First-principles data

Formula & Symmetry & Theory & Volumetric expansion from zero-point vibrations relative to the static lattice [% of volume] & Volume V at T = 300 K [Å^3/atom] & Crystal density (300 K) [g/cm^3] & Static-lattice bulk modulus [GPa] & Incompressibility at 0 K [GPa] & Incompressibility at 300 K [GPa] \\
\hline
YbCd & Pm3̄m, no. 221 & r²SCAN & 0.31 & 26.63 & 8.90 & 44 & 43 & 41 \\